DFT results

Within DD-PBE0 on HSE06 geometries, Y on Al's site next to Zr on Al's site in α-Al2O3 (R-3c) (charge -1, spin 1, about C1 symmetry, nucleus: Al with 6 O at 1.74 to 2.04 Å, 3.31 Å from the atom with the most spin) (remark: the isotropic part lacks core polarization) is found to have an isotropic ²⁷Al hyperfine coupling a of 13.3 MHz and an axial ²⁷Al hyperfine coupling b (A∥ = a + 2b) of 0.78 MHz.
Ti on Al's site in wurtzite AlN (P63mc) (charge 0, spin 1/2, about Cs symmetry, nucleus: Al with 4 N at 1.87 to 1.90 Å, 3.13 Å from the atom with the most spin, mean of 2 alike) was studied in HSE06 hybrid DFT (remark: the isotropic part lacks core polarization), where its isotropic ²⁷Al hyperfine coupling a equals 10.5 MHz and its axial ²⁷Al hyperfine coupling b (A∥ = a + 2b) equals 0.99 MHz.